First-principles data

Compound, Space group, System, Functional, Remark, Result
HfZrO4, Pc, "N on O's site next to Sr on Hf's site, polar orthorhombic phase, Hf and Zr in alternate (001) planes, charge 0, spin 1/2, on the O site with 2 Hf and 1 Zr at a mean 2.11 Å, about C1 symmetry, nucleus: Zr with 6 O at 1.99 to 2.26 Å and 1 N at 2.19 Å, 2.19 Å from the atom with the most spin", DD-PBE0 on HSE06 geometries, -, e²qQ/h (⁹¹Zr) -35.2 MHz; local spin population from Voronoi analysis -0.009 electrons
monoclinic ZrO2, -, "point defect W_Zr, charge +1, spin 1/2, about C1 symmetry, nucleus: Zr with 7 O at 2.04 to 2.27 Å, 3.33 Å from the atom with the most spin", r2SCAN on HSE06 geometries, not checked against measurements, e²qQ/h (⁹¹Zr) -24.8 MHz